formula, theory, remark, "E_f(q = 0), μ_Nb = μ(bcc Nb) [eV]"
Nb adsorbed on free-standing single-layer 2H-WSe2, HSE06, the same atoms are lower as another defect; not checked against measurements, 4.95